Computed values

Ni4GeSi in Pmn21, +2% strain along [010], no Poisson relaxation / PBEsol / density of states within about 0.4 eV of the Fermi level 0.433 states/eV per atom / energy relative to the unstrained cell 2.842 meV/atom / uniaxial stress, positive in tension 3.876 GPa
YCoO2S in Pmm2, at 4.5 GPa / LDA / density of states within about 0.4 eV of the Fermi level 0.545 states/eV per atom
Mn2PdNiSb2 in P-62m / PBEsol / density of states within about 0.4 eV of the Fermi level 0.637 states/eV per atom / spin polarisation near the Fermi level -24.25 % / largest spin moment on one atom 3.560 μB
Fe6Co5Ni in Cmmm, +0.5% biaxial strain in the (001) plane / PBEsol / density of states within about 0.4 eV of the Fermi level 0.947 states/eV per atom / spin polarisation near the Fermi level -66.04 % / largest spin moment on one atom 2.712 μB / energy relative to the unstrained cell 0.302 meV/atom / mean in-plane stress, positive in tension 0.853 GPa
BaSrO20 in P422, +2% strain along [110], no Poisson relaxation / LDA / density of states within about 0.4 eV of the Fermi level 0.606 states/eV per atom
ReMo3S8 in P-6m2 / PBE+D3(BJ) / density of states within about 0.4 eV of the Fermi level 0.254 states/eV per atom
Ta6WB7 in C2/m / LDA / density of states within about 0.4 eV of the Fermi level 0.219 states/eV per atom
CuSe2 in Pa-3 / vdW-DF-cx / density of states within about 0.4 eV of the Fermi level 0.561 states/eV per atom
indium bismuthide in P4/nmm / PBE+D3(BJ) / density of states within about 0.4 eV of the Fermi level 0.342 states/eV per atom
Ti3VO8 in P-4m2, at 2.5 GPa / PBEsol / density of states within about 0.4 eV of the Fermi level 0.243 states/eV per atom / spin polarisation near the Fermi level 82.43 % / largest spin moment on one atom 0.919 μB
La3Pt3Sb4 in I-43d / optB88-vdW / density of states within about 0.4 eV of the Fermi level 0.797 states/eV per atom
Co3Ni2Si10 in C2/m, +2.4% biaxial strain in the (001) plane, other dimensions held / PBE / density of states within about 0.4 eV of the Fermi level 0.253 states/eV per atom / energy relative to the unstrained cell 16.51 meV/atom / mean in-plane stress, positive in tension 8.005 GPa
TaSnPt2Se8 in P2/m / r2SCAN+rVV10 / density of states within about 0.4 eV of the Fermi level 0.436 states/eV per atom
MnFePtCo in Pmmm, -1% biaxial strain in the (100) plane / PBEsol / density of states within about 0.4 eV of the Fermi level 1.174 states/eV per atom / largest spin moment on one atom 2.641 μB
Hf3Mo2CrN6 in P3m1, -1% uniaxial strain along [11-20] / PBEsol (remark: not the ground state) / density of states within about 0.4 eV of the Fermi level 0.421 states/eV per atom / spin polarisation near the Fermi level 6.49 % / largest spin moment on one atom 1.597 μB / energy relative to the unstrained cell 1.305 meV/atom / uniaxial stress, positive in tension -3.660 GPa
ZrNbCN in P4mm, +1.5% strain applied along the [001] axis / PBE / density of states within about 0.4 eV of the Fermi level 0.387 states/eV per atom / uniaxial stress, positive in tension 7.195 GPa